Simulation summary

amorphous Si3N4 with 4.3 NH2 and 4.3 NH per nm², reaction N-H* + HfCp(NMe2)3 → N-Hf(NMe2)3* + CpH (HfCp(NMe2)3 = (cyclopentadienyl)tris(dimethylamido)hafnium), 1.16 nm² cell by r²SCAN+rVV10 (remark: not checked against measurements; its edge-sharing tetrahedra may be unusually reactive; one patch of a glass that a learned potential made; the slab has a lower form) -> reaction energy from the separated reactants to the adsorbed products -0.54 eV, reaction energy including product desorption, relative to the separated reactants -0.12 eV, product desorption energy 0.42 eV
bare amorphous HfO2 substrate, tricarbonyl(trimethylenemethane)ruthenium adsorbed on a full inhibitor layer of (dimethylamino)trimethylsilane (bound by SiMe3(NMe2) → SiC3H9* + C2H6N*; 0.8 per nm²), 1.19 nm² supercell, gas pressure 10 Pa by transition-state theory on optB88-vdW//r²SCAN+rVV10 (remark: not checked against measurements; one patch of a glass that a learned potential made; with estimated vibrations) -> common logarithm of the fraction of sites occupied by the intact molecule at equilibrium at 250 °C, disregarding reactions -2.7
Co(0001) (clean) vs. a-SiO2 (4.1 OH nm⁻²), initial uptake of Co(CO)3(NO) with no inhibitor, precursor pressure at the surface 10 Pa by transition-state theory on rev-vdW-DF2//r²SCAN+rVV10 (no better than guessing on published processes) (remark: this method missed its lab check on sticking probabilities; first steps on ideal surfaces, not a film's selectivity; one patch of a glass that a learned potential made; the slab has a lower form; this approach missed its lab check on selectivity; uptake on Co(0001) may be too high) -> log10 of the uptake selectivity for Co(0001) over SiO2 (ratio of rates) at 150 °C 15.1, log10 of the uptake selectivity for Co(0001) over SiO2 (ratio of rates) at 250 °C 12.9, log10 of the uptake selectivity for Co(0001) over SiO2 (ratio of rates) at 350 °C 11.3
hydrogen-terminated silicon (110) surface with one H atom on each topmost Si, reaction MoCl5 → MoCl5* (in which the surface's Si-Si bond parts), 1.25 nm² supercell by HSE06-D3(BJ)//r²SCAN+rVV10 (remark: r2SCAN+rVV10 missed its lab check on barriers; its electronic state is in doubt) -> activation barrier from the adsorbed state 0.42 eV, transition-state energy relative to the separated reactants -0.20 eV
clean Ru(0001) surface, reaction [C5H7O2]* + Ru(dmbd)(CO)3 → [C5H7O2]Ru(dmbd)(CO)2* + CO (Ru(dmbd)(CO)3 = tricarbonyl(2,3-dimethylbutadiene)ruthenium) at a full inhibitor layer of acetylacetone (enol) (bound by Hacac → C5H7O2* + ½ H2; 2.5 per nm²), less one molecule per cell,, 1.57 nm² supercell, gas pressure 10 Pa by transition-state theory on optB88-vdW//r²SCAN+rVV10 (remark: not checked against measurements; from a constrained structure, not a true saddle; the products lie above the transition state; the top may be a constrained point on the way into the layer; with estimated vibrations) -> log10 of the surface reaction rate constant relative to the adsorbed state, k in s⁻¹, T = 250 °C 7.0
bare Cu(111), reaction Ru(dmpd)2 → Ru(dmpd)* + dmpd* (Ru(dmpd)2 = bis(2,4-dimethylpentadienyl)ruthenium), 1.48 nm² cell by rev-vdW-DF2//r²SCAN+rVV10 (remark: r2SCAN+rVV10 missed its lab check on barriers; from a constrained structure, not a true saddle) -> activation barrier from the adsorbed state 1.74 eV, transition-state energy relative to the separated reactants 0.90 eV
wurtzite CoO(0001) with 5.7 bridging OH per nm² (a model of cobalt's native oxide), reaction HfCp(NMe2)3 → Hf(C5H5)(NMe2)2* + NMe2* (HfCp(NMe2)3 = (cyclopentadienyl)tris(dimethylamido)hafnium), 1.40 nm² cell, gas at 10 Pa by transition-state theory on rev-vdW-DF2//r²SCAN+rVV10 (remark: this method missed its lab check on sticking probabilities; a lower path may exist; includes a rearrangement of the surface; the product can fall back, so it assumes a further step that takes 1 s; this method nearly closes the oxide's gap; with estimated vibrations) -> common logarithm of the net per-site reaction rate in s⁻¹ at 150 °C, competition from other reactions ignored -0.4, common logarithm of the net per-site reaction rate in s⁻¹ at 250 °C, competition from other reactions ignored -4.1, common logarithm of the net per-site reaction rate in s⁻¹ at 350 °C, competition from other reactions ignored -6.6, common logarithm of the net per-site reaction rate in s⁻¹ at 450 °C, competition from other reactions ignored -8.3
O-MoF5*-bearing amorphous MoO3 surface (4.1 OH per nm², representing native MoOx) formed by O-H* + MoF6 → O-MoF5* + HF, reaction MoF5* + H2 → MoHF4* + HF, 1.46 nm² supercell by optB88-vdW//r²SCAN+rVV10 (remark: not checked against measurements; from a constrained structure, not a true saddle; one patch of a glass that a learned potential made; the precursor's own reaction is doubtful) -> activation barrier from the adsorbed state 1.63 eV, transition-state energy relative to the separated reactants 1.52 eV